Computed values

Compound	Symmetry	Case	Theory	Result
MgSiSb2	I-42d	-	GGA-PBE	mean atomic volume 31.0 Å³/atom
Ta4RuS8	P-3m1	+3% biaxial strain in the (0001) plane	PBE+D3(BJ)	length of lattice vector a 3.424 Å; unit cell dimension c 23.21 Å; ρ 7.621 g/cm3; mean nearest-neighbour distance 2.472 Å; minimum distance from Ru to its nearest neighbors 2.396 Å; distance from Ru to its farthest first-shell neighbor 2.396 Å